At the r²SCAN level, intermetallic RuIn₃ (Pnma) shows a N(E) within ~0.4 eV of E_F of 0.350 states/eV per atom. At the r²SCAN level, an In-for-Ta substitution in D022 tantalum trialuminide (I4/mmm) (1 in 9) shows a N(E) within ~0.4 eV of E_F of 0.242 states/eV per atom. According to HSE06, a Ga-for-Al substitution (10-fold site) in intermetallic ScV₄Al₈ (I4/mmm) (1 in 16) has a N(E) within ~0.4 eV of E_F of 0.358 states/eV per atom. At the HISS level, MgNiSi (magnesium nickel silicide) (I4/mmm) shows a N(E) within ~0.4 eV of E_F of 0.299 states/eV per atom. At the r2SCAN+D3(BJ) level, VSn₂TaTe₅Se₃ (Pm) shows a N(E) within ~0.4 eV of E_F of 0.445 states/eV per atom. At the SCAN level, Hf3C (P6322) shows a N(E) within ~0.4 eV of E_F of 0.813 states/eV per atom. At the OFR2 level, intermetallic SrSc₂In₃ (P4/mmm) shows a N(E) within ~0.4 eV of E_F of 0.706 states/eV per atom. According to vdW-DF-cx, intermetallic HfIn₇Bi₈ (C2) (far pair) has a N(E) within ~0.4 eV of E_F of 0.492 states/eV per atom. According to r²SCAN, Zr substituting for La in La2Cu2O5 (P42/m) (1 in 8) has a N(E) within ~0.4 eV of E_F of 0.356 states/eV per atom. At the r²SCAN level, intermetallic V₂Co₂PtNi₃ (I4mm) shows a N(E) within ~0.4 eV of E_F of 0.887 states/eV per atom, a spin polarization around the Fermi energy of -25.22 % and a largest atomic spin magnetic moment of 2.009 Bohr magnetons. According to HSE03, an In-for-Ga substitution (4-fold site) in intermetallic YRh₂Ga₂ (Cmme) (1 in 12) has a N(E) within ~0.4 eV of E_F of 0.413 states/eV per atom. At the HISS level, a neutral Ir vacancy (4-fold site) in intermetallic Y₂Ir₃CoGa₄ (P-4m2) (30-atom cell) shows a N(E) within ~0.4 eV of E_F of 0.380 states/eV per atom. At the HSE06 level, intermetallic YZrTiNi₉ (R3m) shows a N(E) within ~0.4 eV of E_F of 0.634 states/eV per atom and an energy of mixing ΔE_mix (reference states: YZr₂Ni₉ and YTi₂Ni₉, both in space group R-3m) of -1.609 meV atom⁻¹. At the r²SCAN level, VWTi₂C₄ (vanadium tungsten titanium carbide) (C2/m) shows a N(E) within ~0.4 eV of E_F of 0.364 states/eV per atom. According to PBEsol, Ca substituting for Ba in BaZnGa (P63/mmc) (1 in 8) has a N(E) within ~0.4 eV of E_F of 0.836 states/eV per atom. According to HSE06, neutral Zn on the Pd site in SrPdZnGe₂ (strontium palladium zinc germanide) (I-4m2) (25-atom cell) has a N(E) within ~0.4 eV of E_F of 0.256 states/eV per atom. At the TM level, Ga substituting for Ge in La2Cu2GeSn (P-6m2) (1 in 4) shows a N(E) within ~0.4 eV of E_F of 0.591 states/eV per atom. At the HISS level, Cr₂₃C₆ (chromium carbide) (Fm-3m) shows a N(E) within ~0.4 eV of E_F of 0.433 states/eV per atom. At the r²SCAN level, intermetallic Ta₅Ga₃ (I4/mcm) shows a N(E) within ~0.4 eV of E_F of 0.550 states/eV per atom. According to r2SCAN+rVV10, V substituting for Co (6-fold site) in Hf4Co7Ge6 (Im-3m) (1 in 14) has a N(E) within ~0.4 eV of E_F of 0.468 states/eV per atom. At the rVV10 level, a Se-for-S substitution (site 1 of 4) in TaSn₃S₈ (tantalum tin sulfide) (P2/m) (1 in 16) shows a N(E) within ~0.4 eV of E_F of 0.172 states/eV per atom. According to PBEsol, a Cu-for-Ni substitution (site 2 of 4) in intermetallic Co₃PdNi₄ (R3m) (6.25% Cu) has a N(E) within ~0.4 eV of E_F of 1.233 states/eV per atom, a spin polarization around the Fermi energy of -61.93 %, a total spin magnetic moment of the cell of 30.39 Bohr magnetons and a largest atomic spin magnetic moment of 1.827 Bohr magnetons. At the LDA level, intermetallic CoNi₄Al₃ (Cmmm) shows a N(E) within ~0.4 eV of E_F of 0.692 states/eV per atom. At the r2SCAN+SOC level, a La-for-Y substitution in CaC2-type yttrium dicarbide (1 in 8) shows a N(E) within ~0.4 eV of E_F of 0.261 states/eV per atom.